First-principles data

* 2H-NbSe$_2$ in P6$_3$/mmc, #194, Zr substituting for Nb, 1-in-8 replacement: r2SCAN+D3(BJ) lattice constant a 3.489 Å, lattice constant c 12.91 Å, mean distance from the doped site to its 6 nearest neighbours 2.667 Å, change in volume per atom 1.704 %